Calculated properties

r2SCAN ΔSCF on HSE06 geometries gives a Si atom (bonded to 1 H at 1.49 Å, 1 O at 1.63 Å and 2 Si at 2.29 to 2.31 Å; bonded to the added H; 2.3 Å into the Si from the interface) at an O vacancy with added H (charge -1; 1.1 Å into the Si from the interface) in a stack of atomistic model 2 of SiO$_{2}$ on the (001) surface of silicon (remark: atoms' shifts narrowly missed their lab check; one small model of the interface; the passivant doesn't stay bonded at the defect; the frozen core made Si's shifts 12% too large in test molecules) a ΔBE(Si 2p) vs. the interior mean of defect-free Si of 0.28 eV.